First-principles data

HSE06 ΔSCF on r²SCAN+rVV10 geometries run on hydroxylated α-Al2O3(1-102) surface with 4.1 terminal and 4.1 bridging OH groups per nm², surface Al atom (bonded to 5 O, and to N of the adsorbate; 1.6 Å below the adsorbate-free surface's top heavy atom) beside intact adsorbed pyridine, adsorbed at an areal density of 0.82/nm² finished: ΔE_B(Al 2p3/2) relative to the substrate line = 0.14 eV
r²SCAN ΔSCF on r²SCAN+rVV10 geometries run on AlN(0001) with 3/4 ML of F (1 ML = one per top-layer Al atom), surface Al atom (bonded to 3 N; 2.1 Å below the adsorbate-free surface's top heavy atom) beside reacted InMe3 (split into C2H6In (on Al and F) and CH3 (on Al)), adsorbed at an areal density of 1.00/nm² (remark: its lab check passed, but had no case like this; the slab has an unscreened polarization field; the slab's own field lowers the top's lines by roughly 0.55 eV against the substrate's; other products may be lower) finished: ΔE_B(Al 2p3/2) relative to the substrate line = 0.62 eV, Al 2p3/2 XPS shift due to initial-state effects, measured from the substrate's own peak = 0.44 eV